[r2SCAN meta-GGA] Bi2Rh2O7 pyrochlore: calculated Eg = 0.00 eV
[r2SCAN+U] MnInAsO6 (P312): enthalpy of formation = -1.77 eV per atom
[r2SCAN+U] Ba2CuMoO6 (Cmc21): modulus of rigidity = 52 GPa, tensile modulus = 134 GPa
[vdW-DF-cx] HfTeSe2 (P21/m): enthalpy of formation = -0.93 eV per atom